Formula	Symmetry	Case	Theory	Remark	Density of states within about 0.4 eV of the Fermi energy [states/eV per atom]
cubic NaAg2	Fd-3m	neutral interstitial hydrogen atom, 24-atom simulation cell	LDA	-	0.261
tetragonal LiRuSn4	I4/mcm	neutral lithium antisite on the tin site, 24-atom simulation cell	PBE	-	0.438
tetragonal Pd3Cu	I4/mmm	neutral palladium vacancy (site 2 of 2), 32-atom simulation cell	AM05	doubtful	1.015
orthorhombic In2B2AsP3	Fmm2	-	PBEsol+D3	-	0.078